First-principles data

According to HSE03, the (001) surface plane of Pd3AsSe (#12) (19.2 Å film) has a density of states within about 0.2 eV of the Fermi level of 0.515 states/eV per atom.
At the DFT-LDA level, a nanosheet of CdAlCl4 (#2) (2 layers) shows a theoretical band gap of 2.75 eV.
At the HSE06+D3(BJ) level, a neutral Se-on-S antisite (site 3 of 7) in Hf3TiS7Se (Cm) (36-atom cell) shows a theoretical widest gap near the Fermi level of 1.197 eV and a theoretical gap between filled and empty levels of 1.197 eV.
According to HSE06 hybrid DFT, a tin substitutional on silicon (Sn(Si)) in Mn2Ni3Si (#194) (1 in 6) has a substitution energy of 1.47 eV.